First-principles data

formula  space group  case  functional  remark  result
hexagonal ordered WSe$_{1.5}$Te$_{0.5}$  P$\bar{6}$m2  neutral missing W atom (VW) (site 1 of 3), 36-atom cell  revTPSS  -  computed ε(lowest unoccupied) − ε(highest occupied) 0.000 eV
trigonal Mg$_3$Zn$_3$Se$_4$Te$_2$  P3m1  Sb-for-Te substitution (SbTe) (site 1 of 2), 1 in 6  HSE06  -  computed ε(lowest unoccupied) − ε(highest occupied) 0.000 eV
NiTi2O5  Cmcm  -  LDA  -  computed ε(lowest unoccupied) − ε(highest occupied) 0.000 eV
triclinic Sr$_2$HgPBi  P$\bar{1}$  Sn-for-Bi substitution (SnBi), 1 in 6  SOGGA  -  computed ε(lowest unoccupied) − ε(highest occupied) 0.000 eV
tetragonal K$_2$CoSnO$_4$  I$\bar{4}$  -  PBEsol  -  computed ε(lowest unoccupied) − ε(highest occupied) 0.000 eV
tetragonal RuAl$_2$  I4/mmm  Mn-for-Al substitution (MnAl), 1 in 32  r²SCAN  -  computed ε(lowest unoccupied) − ε(highest occupied) 0.000 eV
rhombohedral ordered GaP$_{0.625}$Sb$_{0.375}$  R3  neutral antisite Sb on the Ga sublattice (SbGa) (next to 4 P), 32-atom cell  r2SCAN+D4  -  computed ε(lowest unoccupied) − ε(highest occupied) 0.194 eV
orthorhombic B$_3$N$_2$P  C222  neutral missing N atom (VN) (site 3 of 3), 24-atom cell  SCAN+rVV10  -  computed ε(lowest unoccupied) − ε(highest occupied) 0.000 eV
In3GaP3Sb  Amm2  neutral Ga interstitial, 32-atom cell  SOGGA  -  computed ε(lowest unoccupied) − ε(highest occupied) 0.000 eV
monoclinic CaLa$_2$RuO$_6$  P2$_1$/c  Sn-for-Ca substitution (SnCa), 1 in 4  optB88-vdW  -  computed ε(lowest unoccupied) − ε(highest occupied) 0.000 eV
cubic Li$_2$MgSi  F$\bar{4}$3m  -  PBEsol  -  computed ε(lowest unoccupied) − ε(highest occupied) 0.072 eV
monoclinic Ge$_2$Sb$_4$SeTe$_7$  Pm  neutral missing Te atom (VTe) (site 6 of 7), 28-atom cell  r2SCAN+rVV10  -  computed ε(lowest unoccupied) − ε(highest occupied) 0.000 eV
zinc-blende BeS  -  Co-for-Be substitution (CoBe), 1 in 27  optPBE-vdW  -  computed ε(lowest unoccupied) − ε(highest occupied) 1.136 eV
monoclinic Ga$_8$Al$_4$As$_2$BiSb$_9$  Pm  close pair  HSE06  -  computed ε(lowest unoccupied) − ε(highest occupied) 0.116 eV
trigonal TiPtS$_4$  P$\bar{3}$m1  Al-for-Pt substitution (AlPt), 1 in 6  optB88-vdW  -  computed ε(lowest unoccupied) − ε(highest occupied) 0.000 eV
Ti3Al  P63/mmc  Ir substituting for Ti, 1 in 18  HSE06  -  computed ε(lowest unoccupied) − ε(highest occupied) 0.000 eV
CdHg3Te4  Amm2  Au substituting for Hg (site 1 of 2), 1 in 12  HSE06  -  computed ε(lowest unoccupied) − ε(highest occupied) 0.000 eV
M'-YTaO$_4$  -  Na-for-Ta substitution (NaTa), 12.5% Na  DD-r2SCANH  -  computed ε(lowest unoccupied) − ε(highest occupied) 3.499 eV; total magnetization of the cell 4 Bohr magnetons; maximum atom-resolved spin moment 0.864 Bohr magnetons
triclinic PdO$_2$F$_2$  P$\bar{1}$  neutral missing O atom (VO) (site 1 of 2), 30-atom cell  LDA  -  computed ε(lowest unoccupied) − ε(highest occupied) 0.410 eV
orthorhombic InS  Pnnm  Al-for-S substitution (AlS), 1 in 16  LDA  -  computed ε(lowest unoccupied) − ε(highest occupied) 0.000 eV
orthorhombic ZnInNO  Pmc2$_1$  Cd-for-In substitution (CdIn), 1 in 8  r²SCAN  doubtful: the moment doesn't fit the electron count, so bands are partly filled on this k-mesh  computed ε(lowest unoccupied) − ε(highest occupied) 0.000 eV
orthorhombic TiPdSi  Pnma  Mn-for-Ti substitution (MnTi), 12.5% Mn  HSE06  doubtful: the cell isn't fully relaxed  computed ε(lowest unoccupied) − ε(highest occupied) 0.000 eV; total magnetization of the cell 3.5 Bohr magnetons; maximum atom-resolved spin moment 4.255 Bohr magnetons
monoclinic GaAl$_2$As$_3$  Pm  neutral missing Ga atom (VGa) (site 1 of 2), 24-atom cell  r²SCAN  -  computed ε(lowest unoccupied) − ε(highest occupied) 0.000 eV
rhombohedral CrAuF$_6$  R$\bar{3}$  -  HISS  -  computed ε(lowest unoccupied) − ε(highest occupied) 3.844 eV; maximum atom-resolved spin moment 2.543 Bohr magnetons